MgCd2Hg2O5 (space group C2/m, monoclinic) was studied in optPBE-vdW, where its density of states within about 0.4 eV of the Fermi level equals 0.126 states/eV per atom.
A neutral As monovacancy (V(As)) in ordered MoP1.5As0.5 (space group Cm, monoclinic) (36-atom simulation cell) was studied in PBEsol, where its density of states within about 0.4 eV of the Fermi level equals 0.335 states/eV per atom.
Mn substituting for Fe (next to 9 Ni and 3 Pd) in Fe3CoPd2Ni6 (space group Pm) (1 in 6) was studied in LDA, where its density of states within about 0.4 eV of the Fermi level equals 0.866 states/eV per atom, its spin polarisation near the Fermi level equals -46.84 %, its net spin moment of the cell equals 29.68 μB and its largest spin moment on one atom equals 3.392 μB.
Ge3SeS2 (space group Ima2, orthorhombic) was studied in LDA, where its density of states within about 0.4 eV of the Fermi level equals 0.095 states/eV per atom.
A neutral Ag monovacancy (V(Ag)) (site 1 of 2) in MgAg6Bi (space group P-6m2, hexagonal) (24-atom simulation cell) was studied in r2SCAN, where its density of states within about 0.4 eV of the Fermi level equals 0.328 states/eV per atom.
Within HSE06, RhPt3Cu12 (space group P4/mmm) is found to have a density of states within about 0.4 eV of the Fermi level of 0.347 states/eV per atom, a shear modulus (Hill average) of 49.41 GPa, a Young's modulus (Hill average) of 134.5 GPa, an elastic constant C11 of 195.8 GPa, an elastic constant C12 of 146.1 GPa and an elastic constant C13 of 143.3 GPa.
Pd3Au7 (space group C2/m, monoclinic) was studied in HSE06, where its density of states within about 0.4 eV of the Fermi level equals 0.255 states/eV per atom.
Within rVV10, Re substituting for Ta (site 2 of 2) in 6R-TaSe2 (space group R3m) (1 in 8) is found to have a density of states within about 0.4 eV of the Fermi level of 0.407 states/eV per atom.
A Cu-for-Si substitution (Cu(Si)) in B2 FeSi (1 out of 16) was studied in LDA, where its density of states within about 0.4 eV of the Fermi level equals 0.351 states/eV per atom.
Within LDA, a neutral Ga monovacancy (V(Ga)) (site 2 of 3) in ZnGa8Al2 (space group P4/mmm, tetragonal) (33-atom simulation cell) is found to have a density of states within about 0.4 eV of the Fermi level of 0.386 states/eV per atom.
A Si-for-Al substitution (Si(Al)) (13-fold site) in phi-Mn3Al10 (1 out of 20) was studied in LDA, where its density of states within about 0.4 eV of the Fermi level equals 0.529 states/eV per atom, its spin polarisation near the Fermi level equals 1.70 %, its net spin moment of the cell equals 7.306 μB and its largest spin moment on one atom equals 1.512 μB.
A neutral Ta-on-Al antisite in Ta5AlSi2 (space group I4/mcm) (32-atom cell) was studied in MS-PBEl, where its density of states within about 0.4 eV of the Fermi level equals 0.381 states/eV per atom.
A Sc-for-Ge substitution (Sc(Ge)) in C11b MoGe2 (1 out of 18) was studied in HSE06, where its density of states within about 0.4 eV of the Fermi level equals 0.224 states/eV per atom.
MoWNi4Si6 (space group Pm, monoclinic) was studied in HSE12s, where its density of states within about 0.4 eV of the Fermi level equals 0.169 states/eV per atom.
Within LDA, YbNiAl (space group P31m, trigonal) (remark: doubtful: it relaxed to a cell whose proportions differ from the given one's by over 8%) is found to have a density of states within about 0.4 eV of the Fermi level of 2.890 states/eV per atom.
Within r2SCAN+SOC, a neutral Hg-on-Ni antisite (Hg(Ni)) in NiHg4 (space group Im-3m, cubic) (25-atom simulation cell) is found to have a density of states within about 0.4 eV of the Fermi level of 0.288 states/eV per atom.